- subsurface N interstitial in Rh(100), N coverage of 1.7 atoms/nm², most favorable site 2.15 to 4.3 Å beneath the surface: BEEF-vdW on rescaled rev-vdW-DF2 geometries (remark: the same calculation in rev-vdW-DF2 missed its lab check on pure metals) formation energy of absorbed N from gas-phase NH3 with 3/2 H2(g) as by-product (negative means exothermic) 2.58 eV, E_rel with respect to N_ads 2.00 eV
- Ta-doped polar orthorhombic (Pca2_1) ZrO2 with Ta on 12.5% of the cation sites and compensating vacancies on 3.12% of the cation sites, zero stress, single Zr27Ta4O64 SQS, lowest-energy unconstrained switching path found, 32 f.u. reversed: r2SCAN+rVV10 V/N_cation at the transition state 33.88 Å^3, computed band-gap energy (at the transition state) 4.3 eV